{"formula": "polar orthorhombic (Pca21) HfO2 with Er on 6.25% of the cation sites and compensating vacancies on 1.56% of the O sites", "case": "(111) film at +2% biaxial strain, one quasi-random Hf30Er2O63 cell, uniform polarization reversal with oxygen crossing the cation planes, through Pbcm", "xc": "DFT (PBEsol)", "remark": "the same calculation in r2SCAN+rVV10 missed its lab check; real films switch at far lower fields", "intrinsic coercive field from the path's steepest slope (forward) [MV/cm]": 20.4, "intrinsic coercive field from the path's steepest slope (backward) [MV/cm]": 19.3}
{"formula": "polar Pca2₁ phase of Hf0.5Zr0.5O2 with 3.12 cat.% Ba and compensating vacancies on 1.56% of O sites", "case": "(111) film at -1% biaxial strain, one quasi-random Zr16Hf15BaO63 cell, uniform polarization reversal with oxygen crossing the cation planes, through Pbcm", "xc": "r²SCAN+rVV10", "remark": "this method missed its lab check; real films switch at far lower fields", "intrinsic coercive field from the path's steepest slope (forward) [MV/cm]": 16.8, "intrinsic coercive field from the path's steepest slope (backward) [MV/cm]": 16.0}
{"formula": "polar Pca2₁ phase of ZrO2 with 6.25 cat.% La and compensating vacancies on 1.56% of O sites", "case": "(001) film at 0% biaxial strain, one quasi-random Zr30La2O63 cell, uniform polarization reversal with oxygen crossing the cation planes, through Pbcm", "xc": "r2SCAN meta-GGA", "remark": "the same calculation in r2SCAN+rVV10 missed its lab check; real films switch at far lower fields", "intrinsic coercive field from the path's steepest slope (forward) [MV/cm]": 15.0, "intrinsic coercive field from the path's steepest slope (backward) [MV/cm]": 14.7}
{"formula": "polar orthorhombic (Pca21) ZrO2 with N on 1.56% of the anion sites and H on 1.56% of the anion sites", "case": "stress-free, Zr32O62NH cell, uniform polarization reversal with oxygen crossing the cation planes, through Pbcm", "xc": "DFT (PBEsol)", "remark": "the same calculation in r2SCAN+rVV10 missed its lab check; real films switch at far lower fields", "intrinsic coercive field from the path's steepest slope (forward) [MV/cm]": 14.6, "intrinsic coercive field from the path's steepest slope (backward) [MV/cm]": 14.7}
{"formula": "polar orthorhombic (Pca21) ZrO2", "case": "(011) film at -3% biaxial strain, uniform polarization reversal with oxygen crossing the cation planes, through Pbcm", "xc": "r2SCAN meta-GGA", "remark": "the same calculation in r2SCAN+rVV10 missed its lab check; real films switch at far lower fields", "intrinsic coercive field from the path's steepest slope (forward) [MV/cm]": 13.8, "intrinsic coercive field from the path's steepest slope (backward) [MV/cm]": 13.8}
{"formula": "Y-doped wurtzite AlN with Y on 8.33% of cation sites", "case": "(0001) film at -1% biaxial strain, one quasi-random Al44Y4N48 cell, uniform polarization reversal through the layered hexagonal structure", "xc": "DFT-LDA", "remark": "the same calculation in r2SCAN+rVV10 missed its lab check; real films switch at far lower fields", "intrinsic coercive field from the path's steepest slope (forward) [MV/cm]": 37.8, "intrinsic coercive field from the path's steepest slope (backward) [MV/cm]": 37.8}
{"formula": "polar orthorhombic (Pca21) HfO2 with Mg on 3.12% of the cation sites and Ta on 6.25% of the cation sites", "case": "stress-free, one quasi-random Hf29Ta2MgO64 cell, uniform polarization reversal with oxygen crossing the cation planes, through Pbcm", "xc": "DFT-LDA", "remark": "the same calculation in r2SCAN+rVV10 missed its lab check; real films switch at far lower fields", "intrinsic coercive field from the path's steepest slope (forward) [MV/cm]": 17.8, "intrinsic coercive field from the path's steepest slope (backward) [MV/cm]": 17.9}
{"formula": "polar orthorhombic (Pca21) ZrO2 with S on 3.12% of the anion sites", "case": "stress-free, Zr32O62S2 cell, uniform polarization reversal through the tetragonal structure", "xc": "DFT (PBEsol)", "remark": "the same calculation in r2SCAN+rVV10 missed its lab check; the tetragonal structure is distorted; real films switch at far lower fields", "intrinsic coercive field from the path's steepest slope (forward) [MV/cm]": 17.0, "intrinsic coercive field from the path's steepest slope (backward) [MV/cm]": 15.3}
{"formula": "HfO2:(Ba,W) in the polar Pca2₁ phase, on 3.12% and 3.12% of cation sites respectively", "case": "stress-free, one quasi-random Hf30BaWO64 cell, uniform polarization reversal with oxygen crossing the cation planes, through Pbcm", "xc": "r2SCAN meta-GGA", "remark": "the same calculation in r2SCAN+rVV10 missed its lab check; real films switch at far lower fields", "intrinsic coercive field from the path's steepest slope (forward) [MV/cm]": 18.1, "intrinsic coercive field from the path's steepest slope (backward) [MV/cm]": 20.0}
{"formula": "polar orthorhombic (Pca21) Hf0.5Zr0.5O2 with Al on 6.25% of the cation sites and Ta on 6.25% of the cation sites", "case": "(001) film at -2% biaxial strain, one quasi-random Hf14Zr14Al2Ta2O64 cell, uniform polarization reversal with the polar and spacer layers swapping roles", "xc": "r²SCAN+rVV10", "remark": "this method missed its lab check; real films switch at far lower fields", "intrinsic coercive field from the path's steepest slope (forward) [MV/cm]": 15.3, "intrinsic coercive field from the path's steepest slope (backward) [MV/cm]": 13.3}
{"formula": "polar orthorhombic (Pca21) HfO2 with N on 3.12% of the anion sites and H on 3.12% of the anion sites", "case": "stress-free, Hf32O60N2H2 cell, uniform polarization reversal with the polar and spacer layers swapping roles", "xc": "r2SCAN meta-GGA", "remark": "the same calculation in r2SCAN+rVV10 missed its lab check; another path to the same state is lower; real films switch at far lower fields", "intrinsic coercive field from the path's steepest slope (forward) [MV/cm]": 20.8, "intrinsic coercive field from the path's steepest slope (backward) [MV/cm]": 13.5}
{"formula": "polar orthorhombic (Pca21) Hf0.5Zr0.5O2", "case": "(101) film at +1% biaxial strain, one quasi-random Hf16Zr16O64 cell, uniform polarization reversal through the tetragonal structure", "xc": "r2SCAN meta-GGA", "remark": "the same calculation in r2SCAN+rVV10 missed its lab check; real films switch at far lower fields", "intrinsic coercive field from the path's steepest slope (forward) [MV/cm]": 13.6, "intrinsic coercive field from the path's steepest slope (backward) [MV/cm]": 13.5}
{"formula": "N-substituted o-Hf0.5Zr0.5O2 (Pca2₁, polar) with N on 3.12% of anion sites and compensating vacancies on 1.56% of O sites", "case": "(111) film at +2% biaxial strain, one quasi-random Hf16Zr16O61N2 cell, uniform polarization reversal through the tetragonal structure", "xc": "r2SCAN meta-GGA", "remark": "the same calculation in r2SCAN+rVV10 missed its lab check; real films switch at far lower fields", "intrinsic coercive field from the path's steepest slope (forward) [MV/cm]": 8.7, "intrinsic coercive field from the path's steepest slope (backward) [MV/cm]": 6.4}
{"formula": "polar orthorhombic (Pca21) HfO2 with Lu on 6.25% of the cation sites and compensating vacancies on 1.56% of the O sites", "case": "(111) film at -2% biaxial strain, one quasi-random Hf30Lu2O63 cell, uniform polarization reversal through the tetragonal structure", "xc": "r2SCAN meta-GGA", "remark": "the same calculation in r2SCAN+rVV10 missed its lab check; real films switch at far lower fields", "intrinsic coercive field from the path's steepest slope (forward) [MV/cm]": 12.7, "intrinsic coercive field from the path's steepest slope (backward) [MV/cm]": 11.5}
{"formula": "polar orthorhombic (Pca21) HfO2 with Ti on 12.5% of the cation sites", "case": "(111) film at +2% biaxial strain, one quasi-random Hf28Ti4O64 cell, uniform polarization reversal with oxygen crossing the cation planes, through Pbcm", "xc": "r²SCAN+rVV10", "remark": "this method missed its lab check; real films switch at far lower fields", "intrinsic coercive field from the path's steepest slope (forward) [MV/cm]": 15.0, "intrinsic coercive field from the path's steepest slope (backward) [MV/cm]": 16.1}
{"formula": "polar orthorhombic (Pca21) Hf0.5Zr0.5O2 with Ce on 12.5% of the cation sites", "case": "(111) film at -2% biaxial strain, one quasi-random Hf14Zr14Ce4O64 cell, uniform polarization reversal with the polar and spacer layers swapping roles", "xc": "DFT (PBEsol)", "remark": "the same calculation in r2SCAN+rVV10 missed its lab check; real films switch at far lower fields", "intrinsic coercive field from the path's steepest slope (forward) [MV/cm]": 6.5, "intrinsic coercive field from the path's steepest slope (backward) [MV/cm]": 3.8}
{"formula": "oxygen-deficient ferroelectric o-phase ZrO2 (Pca2_1), uncompensated, O-site vacancy fraction 1.56%", "case": "(111) film at +2% biaxial strain, Zr32O63 cell, uniform polarization reversal with oxygen crossing the cation planes, through Pbcm", "xc": "r2SCAN meta-GGA", "remark": "the same calculation in r2SCAN+rVV10 missed its lab check; real films switch at far lower fields", "intrinsic coercive field from the path's steepest slope (forward) [MV/cm]": 14.9, "intrinsic coercive field from the path's steepest slope (backward) [MV/cm]": 15.0}
{"formula": "wurtzite ZnO with Be on 8.33% of the cation sites", "case": "(0001) film at +2% biaxial strain, one quasi-random Zn44Be4O48 cell, uniform polarization reversal through the layered hexagonal structure", "xc": "DFT-LDA", "remark": "the same calculation in r2SCAN+rVV10 missed its lab check; real films switch at far lower fields", "intrinsic coercive field from the path's steepest slope (forward) [MV/cm]": 23.8, "intrinsic coercive field from the path's steepest slope (backward) [MV/cm]": 23.8}
{"formula": "wurtzite GaN with Mg on 12.5% of the cation sites and Ge on 12.5% of the cation sites", "case": "stress-free, one quasi-random Ga36Mg6Ge6N48 cell, uniform polarization reversal through the layered hexagonal structure", "xc": "DFT-LDA", "remark": "the same calculation in r2SCAN+rVV10 missed its lab check; real films switch at far lower fields", "intrinsic coercive field from the path's steepest slope (forward) [MV/cm]": 39.2, "intrinsic coercive field from the path's steepest slope (backward) [MV/cm]": 39.3}
{"formula": "polar orthorhombic (Pca21) HfO2 with Ce on 12.5% of the cation sites", "case": "(111) film at +2% biaxial strain, one quasi-random Hf28Ce4O64 cell, uniform polarization reversal with oxygen crossing the cation planes, through Pbcm", "xc": "r²SCAN+rVV10", "remark": "this method missed its lab check; real films switch at far lower fields", "intrinsic coercive field from the path's steepest slope (forward) [MV/cm]": 16.6, "intrinsic coercive field from the path's steepest slope (backward) [MV/cm]": 16.7}
{"formula": "polar orthorhombic (Pca21) ZrO2 with Tb on 6.25% of the cation sites and compensating vacancies on 1.56% of the O sites", "case": "stress-free, one quasi-random Zr30Tb2O63 cell, uniform polarization reversal with the polar and spacer layers swapping roles", "xc": "DFT (PBEsol)", "remark": "the same calculation in r2SCAN+rVV10 missed its lab check; real films switch at far lower fields", "intrinsic coercive field from the path's steepest slope (forward) [MV/cm]": 5.1, "intrinsic coercive field from the path's steepest slope (backward) [MV/cm]": 5.0}
{"formula": "oxygen-deficient ferroelectric o-phase Hf0.75Zr0.25O2 (Pca2_1), uncompensated, O-site vacancy fraction 6.25%", "case": "stress-free, one quasi-random Hf24Zr8O60 cell, uniform polarization reversal with oxygen crossing the cation planes, through Pbcm", "xc": "DFT (PBEsol)", "remark": "the same calculation in r2SCAN+rVV10 missed its lab check; real films switch at far lower fields", "intrinsic coercive field from the path's steepest slope (forward) [MV/cm]": 14.4, "intrinsic coercive field from the path's steepest slope (backward) [MV/cm]": 13.2}
{"formula": "polar Pca2₁ phase of Hf0.5Zr0.5O2 with 6.25 cat.% Lu and compensating vacancies on 1.56% of O sites", "case": "(111) film at +2% biaxial strain, one quasi-random Hf15Zr15Lu2O63 cell, uniform polarization reversal with oxygen crossing the cation planes, through Pbcm", "xc": "DFT-LDA", "remark": "the same calculation in r2SCAN+rVV10 missed its lab check; real films switch at far lower fields", "intrinsic coercive field from the path's steepest slope (forward) [MV/cm]": 20.2, "intrinsic coercive field from the path's steepest slope (backward) [MV/cm]": 19.1}
{"formula": "polar Pca2₁ phase of HfO2 with 6.25 cat.% La and compensating vacancies on 1.56% of O sites", "case": "(111) film at -2% biaxial strain, one quasi-random Hf30La2O63 cell, uniform polarization reversal through the tetragonal structure", "xc": "r2SCAN meta-GGA", "remark": "the same calculation in r2SCAN+rVV10 missed its lab check; real films switch at far lower fields", "intrinsic coercive field from the path's steepest slope (forward) [MV/cm]": 9.2, "intrinsic coercive field from the path's steepest slope (backward) [MV/cm]": 6.6}
{"formula": "Mg-Ti co-doped wurtzite AlN with 8.33% Mg and 8.33% Ti on the cation sites", "case": "(0001) film at +3% biaxial strain, one quasi-random Al40Mg4Ti4N48 cell, uniform polarization reversal through the layered hexagonal structure", "xc": "DFT-LDA", "remark": "the same calculation in r2SCAN+rVV10 missed its lab check; real films switch at far lower fields", "intrinsic coercive field from the path's steepest slope (forward) [MV/cm]": 12.3, "intrinsic coercive field from the path's steepest slope (backward) [MV/cm]": 11.4}
{"formula": "polar Pca2₁ phase of Hf0.25Zr0.75O2 with 3.12 cat.% Mg and compensating vacancies on 1.56% of O sites", "case": "stress-free, one quasi-random Zr24Hf7MgO63 cell, uniform polarization reversal through the tetragonal structure", "xc": "DFT (PBEsol)", "remark": "the same calculation in r2SCAN+rVV10 missed its lab check; real films switch at far lower fields", "intrinsic coercive field from the path's steepest slope (forward) [MV/cm]": 9.9, "intrinsic coercive field from the path's steepest slope (backward) [MV/cm]": 8.1}
{"formula": "polar Pca2₁ phase of ZrO2 with 6.25 cat.% Eu and compensating vacancies on 1.56% of O sites", "case": "stress-free, one quasi-random Zr30Eu2O63 cell, uniform polarization reversal with oxygen crossing the cation planes, through Pbcm", "xc": "r2SCAN meta-GGA", "remark": "the same calculation in r2SCAN+rVV10 missed its lab check; real films switch at far lower fields", "intrinsic coercive field from the path's steepest slope (forward) [MV/cm]": 16.1, "intrinsic coercive field from the path's steepest slope (backward) [MV/cm]": 14.5}
{"formula": "polar Pca2₁ phase of ZrO2 with 6.25 cat.% Er and compensating vacancies on 1.56% of O sites", "case": "(001) film at +2% biaxial strain, one quasi-random Zr30Er2O63 cell, uniform polarization reversal with oxygen crossing the cation planes, through Pbcm", "xc": "DFT-LDA", "remark": "the same calculation in r2SCAN+rVV10 missed its lab check; real films switch at far lower fields", "intrinsic coercive field from the path's steepest slope (forward) [MV/cm]": 14.9, "intrinsic coercive field from the path's steepest slope (backward) [MV/cm]": 14.1}
{"formula": "wurtzite AlN with Ca on 16.7% of the cation sites and Ti on 16.7% of the cation sites", "case": "(0001) film at -3% biaxial strain, one quasi-random Al32Ca8Ti8N48 cell, uniform polarization reversal through the layered hexagonal structure", "xc": "r²SCAN+rVV10", "remark": "this method missed its lab check; real films switch at far lower fields", "intrinsic coercive field from the path's steepest slope (forward) [MV/cm]": 49.3, "intrinsic coercive field from the path's steepest slope (backward) [MV/cm]": 50.6}
{"formula": "polar orthorhombic (Pca21) Hf0.5Zr0.5O2 with Cr on 18.8% of the cation sites and compensating vacancies on 4.69% of the O sites", "case": "stress-free, one quasi-random Hf13Zr13Cr6O61 cell, uniform polarization reversal with oxygen crossing the cation planes, through Pbcm", "xc": "DFT (PBEsol)", "remark": "the same calculation in r2SCAN+rVV10 missed its lab check; an electronic state is unsure; real films switch at far lower fields", "intrinsic coercive field from the path's steepest slope (forward) [MV/cm]": 16.6, "intrinsic coercive field from the path's steepest slope (backward) [MV/cm]": 27.0}
{"formula": "polar orthorhombic (Pca21) Hf0.75Zr0.25O2 with Ti on 6.25% of the cation sites", "case": "stress-free, one quasi-random Hf23Zr7Ti2O64 cell, uniform polarization reversal with oxygen crossing the cation planes, through Pbcm", "xc": "DFT-LDA", "remark": "the same calculation in r2SCAN+rVV10 missed its lab check; real films switch at far lower fields", "intrinsic coercive field from the path's steepest slope (forward) [MV/cm]": 17.1, "intrinsic coercive field from the path's steepest slope (backward) [MV/cm]": 17.1}
{"formula": "polar Pca2₁ phase of HfO2 with 6.25 cat.% Ho and compensating vacancies on 1.56% of O sites", "case": "stress-free, one quasi-random Hf30Ho2O63 cell, uniform polarization reversal with oxygen crossing the cation planes, through Pbcm", "xc": "r2SCAN meta-GGA", "remark": "the same calculation in r2SCAN+rVV10 missed its lab check; real films switch at far lower fields", "intrinsic coercive field from the path's steepest slope (forward) [MV/cm]": 19.4, "intrinsic coercive field from the path's steepest slope (backward) [MV/cm]": 19.1}